Relaxed structures from a DFT study of interstitial H near the interface of orthorhombic HfO2(100) on amorphous SiO2

They can include metastable forms and reference structures, such as a clean host or a free molecule. Learned potentials proposed many of the starting structures, and made any amorphous part.

A periodic cell (HHf100O348Si74, net moment 1 μB), relaxed in HSE06:
523
Lattice="11.312 11.2991 0 -11.2096 11.2991 0 0 0 25.829" pbc="T T T"
O -1.614 7.973 0.013
O -0.093 10.221 0.04
O -1.564 19.273 0.013
O -0.044 21.521 0.04
O -4.495 12.377 0.149
O 6.766 12.378 0.15
O 2.875 6.012 0.16
O -6.323 7.643 0.22
O 4.939 7.644 0.22
O 2.925 17.31 0.163
O 0.342 6.766 0.326
O -4.022 8.845 0.265
O 7.239 8.847 0.265
O -1.936 13.209 0.293
O 9.325 13.21 0.295
O 0.391 18.065 0.326
O -8.814 10.919 0.386
O 2.448 10.92 0.388
O -6.34 15.448 0.425
O 4.921 15.448 0.426
Hf -8.811 13.135 0.946
Hf 2.45 13.136 0.945
Hf -2.184 4.117 0.954
Hf 1.092 4.96 0.959
Hf -2.134 15.416 0.953
Hf 1.141 16.258 0.957
Hf -7.714 9.294 1.087
Hf 3.547 9.295 1.088
Hf -0.008 8.573 1.192
Hf 0.042 19.873 1.192
Hf 4.618 5.877 1.289
Hf -4.454 10.685 1.258
Hf 6.807 10.686 1.259
Hf 4.67 17.175 1.29
Hf -3.066 7.381 1.403
Hf -0.787 11.909 1.432
Hf 10.474 11.909 1.433
Hf -5.33 14.093 1.355
Hf 5.931 14.093 1.356
Hf -3.015 18.68 1.403
O -0.394 3.702 1.849
O -2.504 10.709 1.751
O 8.757 10.709 1.752
O -6.988 12.905 1.785
O 4.273 12.905 1.786
O -0.344 15.001 1.848
O -4.707 6.19 1.881
O 1.854 8.43 1.897
O -4.656 17.49 1.881
O 1.905 19.729 1.897
O 0.942 1.093 2.448
O 2.014 3.392 2.433
O -5.946 10.055 2.399
O 5.314 10.055 2.4
O 0.993 12.392 2.448
O -3.54 14.624 2.42
O 7.721 14.623 2.421
O 2.064 14.692 2.432
O -2.406 5.593 2.575
O -7.109 7.879 2.643
O -1.374 7.905 2.555
O 4.152 7.878 2.643
O -2.355 16.892 2.575
O -1.323 19.204 2.555
O 3.209 5.566 2.655
O -0.267 10.192 2.671
O -4.747 12.315 2.721
O 6.513 12.315 2.721
O 3.263 16.866 2.658
O -0.216 21.491 2.672
O 0.721 6.122 2.944
O 0.773 17.42 2.944
O -3.781 8.642 2.985
O 7.48 8.643 2.985
O -8.242 10.683 3.02
O 3.018 10.683 3.02
O -5.917 15.3 3.031
O 5.345 15.299 3.032
O -1.492 1.624 3.111
O -1.442 12.923 3.109
Hf 0.261 2.838 3.608
Hf -4.228 5.096 3.642
Hf 2.416 7.296 3.609
Hf -6.617 11.811 3.597
Hf 4.644 11.811 3.597
Hf 0.312 14.137 3.607
Hf -4.177 16.395 3.641
Hf 2.467 18.595 3.609
Hf -2.021 9.659 3.708
Hf 9.24 9.659 3.708
Hf 3.421 4.057 4.01
Hf -0.994 6.278 4.013
Hf -5.626 8.557 3.959
Hf 5.635 8.557 3.959
Hf -9.999 10.835 3.975
Hf 1.262 10.835 3.975
Hf -3.289 13.108 4.015
Hf 7.972 13.108 4.015
Hf 3.472 15.356 4.011
Hf -0.943 17.577 4.013
O -0.956 4.224 4.52
O -5.454 6.502 4.48
O 5.806 6.502 4.48
O 1.252 8.752 4.502
O -3.189 11.059 4.527
O 8.072 11.059 4.527
O -7.72 13.265 4.461
O 3.54 13.265 4.46
O -0.905 15.523 4.519
O 1.303 20.051 4.502
O 0.513 1.284 5.015
O -1.728 8.076 5.046
O -6.212 10.318 5.013
O 5.049 10.318 5.013
O 0.564 12.583 5.014
O -1.677 19.375 5.046
O 2.742 5.804 5.109
O -3.934 14.857 5.05
O 7.327 14.857 5.051
O 2.793 17.103 5.11
O 1.673 3.536 5.21
O -2.823 5.806 5.199
O -7.332 8.051 5.239
O 3.929 8.051 5.239
O -0.585 10.339 5.246
O 1.724 14.835 5.21
O -2.772 17.106 5.199
O -0.534 21.638 5.246
O -5.05 12.595 5.305
O 6.211 12.595 5.306
O 0.175 6.513 5.721
O -4.336 8.794 5.676
O 6.925 8.794 5.676
O -8.802 11.047 5.712
O 2.459 11.047 5.712
O -6.553 15.55 5.716
O 4.708 15.55 5.716
O 0.226 17.812 5.721
O -2.08 13.323 5.751
O 9.181 13.323 5.751
Hf -2.192 4.071 6.279
Hf 4.554 6.321 6.263
Hf 0.073 8.598 6.253
Hf -4.435 10.852 6.265
Hf 6.825 10.852 6.265
Hf -8.914 13.091 6.262
Hf 2.346 13.091 6.262
Hf -2.141 15.37 6.279
Hf 4.605 17.62 6.263
Hf 0.124 19.897 6.253
Hf 1.357 5.112 6.647
Hf -3.177 7.399 6.582
Hf -7.624 9.639 6.6
Hf 3.636 9.639 6.6
Hf -0.889 11.927 6.597
Hf 10.372 11.927 6.598
Hf 1.408 16.411 6.646
Hf -3.126 18.697 6.582
Hf -5.376 14.167 6.65
Hf 5.885 14.167 6.651
O -4.863 6.207 7.105
O 1.912 8.524 7.128
O -4.812 17.506 7.106
O 1.963 19.823 7.128
O -0.365 3.96 7.162
O -2.622 10.79 7.162
O 8.639 10.79 7.162
O -7.098 13.037 7.18
O 4.162 13.037 7.18
O -0.314 15.259 7.162
O 0.828 1.134 7.578
O -1.399 7.931 7.626
O -5.868 10.204 7.635
O 5.392 10.204 7.635
O 0.879 12.433 7.577
O -1.348 19.23 7.626
O 3.142 5.642 7.676
O -3.603 14.726 7.701
O 7.659 14.726 7.701
O 3.194 16.941 7.676
O -2.515 5.665 7.814
O -6.998 7.944 7.836
O 4.262 7.944 7.837
O -0.265 10.174 7.797
O -2.465 16.964 7.814
O -0.214 21.473 7.797
O 1.983 3.378 7.909
O -4.713 12.454 7.944
O 6.548 12.454 7.944
O 2.034 14.677 7.908
O 0.767 6.239 8.336
O -3.76 8.53 8.322
O 7.5 8.53 8.322
O 0.818 17.538 8.335
O -1.521 1.739 8.413
O -8.192 10.778 8.359
O 3.069 10.778 8.36
O -1.47 13.038 8.413
O -5.971 15.24 8.413
O 5.29 15.24 8.413
Hf 0.183 2.87 8.923
Hf -4.34 5.195 8.887
Hf 2.497 7.399 8.857
Hf -2.069 9.698 8.856
Hf 9.192 9.698 8.856
Hf -6.488 11.936 8.932
Hf 4.773 11.936 8.931
Hf 0.234 14.169 8.922
Hf -4.289 16.494 8.888
Hf 2.549 18.698 8.856
Hf -10.041 10.78 9.131
Hf 1.22 10.78 9.13
Hf -1.09 6.394 9.164
Hf -1.039 17.693 9.164
Hf 3.414 4.019 9.33
Hf -5.58 8.669 9.272
Hf 5.68 8.669 9.273
Hf -3.31 13.214 9.327
Hf 7.951 13.214 9.327
Hf 3.465 15.318 9.329
O 1.209 8.729 9.642
O 1.26 20.029 9.642
O -5.583 6.575 9.671
O 5.677 6.575 9.672
O -0.984 4.328 9.812
O -0.934 15.627 9.811
O -3.018 11.215 9.941
O 8.243 11.215 9.941
O -7.691 13.249 9.969
O 3.57 13.249 9.969
O 0.631 1.217 10.085
O 0.683 12.516 10.084
O 2.722 5.812 10.234
O -1.698 8.135 10.212
O -6.117 10.432 10.225
O 5.144 10.432 10.225
O 2.774 17.111 10.234
O -1.647 19.434 10.212
O -0.594 10.339 10.331
O -0.542 21.637 10.331
O -2.88 5.949 10.37
O -3.936 14.999 10.384
O 7.326 14.999 10.384
O -2.83 17.248 10.371
O -7.39 8.166 10.507
O 3.87 8.166 10.508
O 1.599 3.528 10.598
O -5.05 12.749 10.591
O 6.211 12.749 10.59
O 1.65 14.827 10.596
O -4.288 8.919 10.942
O 6.973 8.919 10.942
O 0.002 6.54 10.997
O -6.575 15.589 11.032
O 4.686 15.589 11.031
O 0.054 17.839 10.996
O -2.153 2.199 11.13
O -9.004 10.813 11.095
O 2.256 10.812 11.095
O -2.102 13.498 11.13
Hf 4.444 6.38 11.415
Hf 0.124 8.633 11.414
Hf 4.496 17.679 11.414
Hf 0.175 19.932 11.414
Hf -2.253 4.258 11.469
Hf -9.046 12.847 11.486
Hf 2.215 12.846 11.485
Hf -2.202 15.557 11.469
Hf -4.553 10.925 11.639
Hf 6.708 10.925 11.638
Hf -1.266 11.706 11.649
Hf 9.996 11.706 11.65
Hf 1.231 5.251 11.829
Hf -3.057 7.533 11.816
Hf 1.283 16.551 11.827
Hf -3.006 18.832 11.816
O -4.899 6.335 12.134
Hf -5.319 14.339 12.078
Hf 5.942 14.338 12.078
O -4.848 17.636 12.134
O 1.815 8.21 12.274
Hf -7.922 9.468 12.279
Hf 3.338 9.469 12.281
O 1.867 19.508 12.273
O -0.446 3.977 12.491
O -0.394 15.276 12.488
O 0.283 1.477 12.586
O -2.826 11.046 12.561
O 8.436 11.046 12.561
O 0.334 12.776 12.585
O 3.007 5.789 12.803
O 3.06 17.087 12.802
O -1.394 8.157 12.858
O -0.303 10.286 12.902
O -7.746 12.298 12.928
O 3.515 12.296 12.927
O -1.342 19.457 12.858
O -0.25 21.585 12.902
O -2.5 5.784 12.954
O -6.095 10.355 13.044
O 5.166 10.354 13.044
O -2.449 17.083 12.955
O -6.655 7.714 13.134
O 4.605 7.715 13.136
O -5.131 12.559 13.092
O 6.13 12.558 13.091
O 1.894 3.269 13.235
O 1.946 14.567 13.232
O -3.755 15.088 13.192
O 7.506 15.088 13.192
Si 0.282 2.863 13.39
Si 0.335 14.163 13.387
Si -5.175 7.201 13.544
Si 6.085 7.201 13.545
O -3.987 8.239 13.521
O 7.274 8.24 13.521
O -6.676 14.705 13.555
O 4.585 14.703 13.554
O 0.804 5.83 13.75
Si -6.429 11.808 13.744
Si 4.832 11.808 13.744
O 0.856 17.128 13.748
Si -0.949 9.256 13.99
Si -0.895 20.554 13.99
Si -3.461 5.136 14.112
Si -3.411 16.435 14.113
O -8.538 9.84 14.151
O 2.722 9.841 14.154
Si 2.281 6.105 14.292
Si 2.333 17.402 14.291
Si 3.161 3.496 14.354
Si 3.213 14.793 14.352
O -4.798 5.982 14.588
O -4.747 17.282 14.588
O -0.266 2.671 14.846
O 0.321 8.704 14.804
O -0.21 13.976 14.844
O 0.375 20.001 14.803
O 2.891 4.87 15.147
O -2.076 9.593 15.099
O 9.189 9.594 15.101
O 2.941 16.167 15.145
O 2.547 7.418 15.165
Si 1.893 8.904 15.153
O 2.601 18.715 15.163
Si 1.947 20.201 15.15
O -6.454 11.972 15.371
O 4.808 11.971 15.37
O -8.364 13.634 15.442
O 2.895 13.632 15.439
O -2.578 4.978 15.45
O -2.528 16.275 15.451
O -10.831 11.592 15.962
O 0.43 11.595 15.958
Si -0.24 1.759 16.177
Si -0.185 13.062 16.173
Si -7.122 13.12 16.332
Si 4.138 13.119 16.331
O -1.775 7.347 16.416
O -1.725 18.645 16.415
O -6.185 14.452 16.497
O 5.072 14.452 16.495
Si -2.07 8.935 16.594
O -1.737 12.866 16.571
O 9.52 12.859 16.578
Si -2.014 20.233 16.596
Si -1.88 5.764 16.693
O 1.814 9.512 16.673
Si -1.828 17.062 16.692
O 1.871 20.808 16.67
O -0.486 5.011 17.033
O -0.434 16.311 17.031
Si 0.58 10.454 17.123
Si 0.638 21.749 17.124
O 0.541 2.626 17.293
O 0.597 13.928 17.29
O -3.751 14.379 17.266
O 7.508 14.382 17.261
O -3.492 9.144 17.395
O 7.774 9.146 17.397
O -0.828 9.657 17.366
O -0.77 20.95 17.368
Si -5.206 14.889 17.704
Si 6.052 14.891 17.701
O -7.542 12.688 17.842
O 3.718 12.686 17.841
Si -2.559 13.47 17.817
Si 8.696 13.471 17.818
Si -0.226 3.804 18.094
O -2.666 5.567 18.073
Si -0.171 15.105 18.093
O -5.147 16.462 18.109
O 6.111 16.463 18.107
O -2.613 16.864 18.074
O -10.336 11.269 18.481
O 0.908 11.28 18.479
O -1.582 3.096 18.664
O -3.195 12.256 18.653
O 8.05 12.265 18.66
O -1.525 14.394 18.664
Si -4.206 8.907 18.86
Si 7.058 8.908 18.86
Si -3.96 5.806 18.967
O -5.678 14.064 19.007
O 5.582 14.065 19.004
Si -3.906 17.105 18.969
O -5.819 9.053 19.151
O 5.445 9.053 19.15
O 0.651 4.306 19.325
O -3.979 7.374 19.261
O 7.286 7.375 19.26
Si -6.974 13.155 19.306
Si 4.286 13.156 19.304
O 0.705 15.61 19.323
O 1.253 6.877 19.663
O 1.304 18.181 19.666
O -3.488 9.935 19.879
O 7.774 9.936 19.88
Si 0.327 10.92 19.942
Si -2.796 11.386 19.947
Si 8.465 11.388 19.944
Si 0.379 22.221 19.941
O -1.22 11.252 20.024
O 10.042 11.258 19.996
O 0.53 9.342 20.054
O -6.504 11.854 20.111
O 4.758 11.856 20.111
O 0.575 20.643 20.072
O -7.934 13.964 20.35
O 3.326 13.964 20.347
O -3.826 5.061 20.386
Si 1.147 5.417 20.351
O -8.197 8.704 20.375
O 3.066 8.7 20.373
O -3.772 16.362 20.389
Si 1.2 16.718 20.351
Si 1.532 8.208 20.543
Si 1.583 19.51 20.55
Si -6.592 8.779 20.573
Si 4.67 8.778 20.571
O 2.619 5.093 20.893
O 2.672 16.393 20.892
O -10.236 11.748 21.122
O 1.039 11.738 21.119
O -3.239 12.197 21.244
O -6.146 15.65 21.192
O 5.115 15.645 21.193
O -6.084 7.436 21.323
O 5.181 7.437 21.322
O 8.039 12.189 21.254
Si 3.551 3.899 21.399
Si 3.601 15.197 21.397
O 0.178 5.501 21.65
O -6.223 9.915 21.67
O 5.037 9.915 21.668
Si -6.534 11.486 21.69
Si 4.73 11.486 21.689
Si -4.645 15.92 21.669
Si 6.617 15.917 21.668
O 0.231 16.801 21.651
O 1.062 7.919 22.069
O 1.12 19.215 22.076
O -3.997 14.566 22.24
O 7.268 14.564 22.236
O -7.959 11.753 22.339
O 3.309 11.758 22.344
Si -3.982 12.973 22.407
Si 7.287 12.971 22.407
Si -9.53 11.964 22.54
Si 1.736 11.961 22.54
O -5.471 12.365 22.526
O 5.798 12.362 22.522
O -4.776 5.772 22.804
Si 0.449 6.605 22.81
O -4.724 17.073 22.806
Si 0.501 17.903 22.813
Si -5.808 7.022 22.866
Si 5.455 7.025 22.866
O 3.348 3.663 22.994
H -2.053 9.623 23.042
O 3.396 14.961 22.992
O 1.373 2.134 23.142
O 1.423 13.43 23.141
O 4.08 6.695 23.63
O 4.13 17.99 23.631
O -0.907 6.752 23.666
O -5.098 8.218 23.723
O 6.164 8.221 23.723
O -10.022 10.881 23.651
O 1.245 10.878 23.652
O -0.857 18.052 23.666
O 1.612 6.213 23.842
O -3.13 12.714 23.763
O 8.134 12.715 23.766
O 1.662 17.506 23.846
Si 2.499 2.846 24.111
Si 2.548 14.144 24.109
Si 2.82 6.954 24.645
Si 2.87 18.25 24.646
O -7.905 13.038 24.943
O 3.355 13.039 24.942
O 2.652 8.477 25.152
Si -5.395 8.676 25.225
Si 5.867 8.678 25.225
Si -10.114 11.065 25.235
Si 1.149 11.064 25.235
O 2.703 19.774 25.151
Si -1.113 6.428 25.256
Si -3.305 13.223 25.257
Si 7.957 13.224 25.259
Si -1.064 17.729 25.255
O 1.87 3.573 25.478
O -0.623 4.785 25.513
O 1.919 14.871 25.476
O -0.574 16.084 25.512
O -6.063 10.098 25.618
O 5.198 10.1 25.618
O -3.796 14.719 25.62
O 7.465 14.72 25.621
O 0.585 1.229 25.757
O -2.658 5.886 25.806
O 0.636 12.527 25.756
O -2.609 17.186 25.806
